DFT results

compound	space group	functional	calculated band gap [eV]
Sr₃₂Ge₈N₃₁Cl	P1, no. 1	r²SCANh	1.24
Cs₂Cd₂O₃	C2/m, no. 12	DD-r²SCANH with spin-orbit coupling	3.14
PbIn₁₆Se₇S₁₆	C2, no. 5	HSEsol	1.89
calcite-type gallium borate	R3̄c, no. 167	evGW0	7.58
Li₂HgSiO₄	Pmn2₁, no. 31	DD-RSH-CAM with spin-orbit coupling	4.58
CrPaO₅	P2₁/c, no. 14	DFT-r2SCAN	1.77
Li₂Sr₃B₂₆	Pbam, no. 55	DFT-HSE06	0.88
CaNi₂O₄	Fddd, no. 70	DFT-HSE06	2.44